Computed values

Crystal & Symmetry & System & Method & Remark & Result \\
\hline
orthorhombic Pd$_8$P (palladium phosphide) & Pnma & (010) surface plane & r²SCAN & - & surface energy 1.53 J/m² \\
hexagonal Mg-Au-In compound MgAuIn & P$\bar{6}$2m & - & r²SCAN & - & volume 20.1 Å³ per atom \\
monoclinic IrSi$_2$ (iridium silicide) & C2/m & - & r²SCAN & - & energy above competing phases 42 meV/atom; states at Fermi level 0.14 per eV per atom \\
monoclinic uranyl metaborate (UB$_2$O$_6$) & C2/c & (001) surface plane & r2SCAN+rVV10 & - & surface energy 0.21 J/m² \\
BaAs4O6Te & P6/mmm & - & vdW-DF3-opt2 & - & density 5.38 g/cm³; energy above competing phases 8 meV/atom \\
B2 InY & Pm$\bar{3}$m & - & GGA-PBE & - & energy of formation -0.51 eV per atom \\
⅔ CN + ⅓ Br on the Si face of 3C-SiC(111) at −3% strain & - & - & VASP (PBE) & counted from the hydrogen-terminated face & added surface stress -5.85 N/m \\
AcAl4 & I4/mmm & - & r²SCAN & - & volume 22.4 Å³ per atom \\